DFT results

We ran PET-MAD-S 1.6 (machine-learned potential) on rhombohedral Sc₄Au₃In(112̄0) surface [R3̄m] (9.6 Å film) and found that its surface energy is 1.2 J/m2.
We ran HSE06 on the (001) surface of Pd5AuAl6 [P2/m] (13.0 Å film) (remark: doubtful: it includes the strain energy of another functional's geometry) and found that its surface energy is 1.3 J/m2.
We ran HSE06 on hexagonal ordered CaCuAs₀.₅Sb₀.₅(112̄0) surface [P6̄m2] (8.6 Å film) (remark: doubtful: it includes the strain energy of another functional's geometry) and found that its surface energy is 0.9 J/m2.
When orthorhombic BiGaO₃(010) surface [Pmc2₁] (11.8 Å film) is calculated with LDA (remark: doubtful: it includes the strain energy of another functional's geometry), the surface energy is 1.2 J/m2.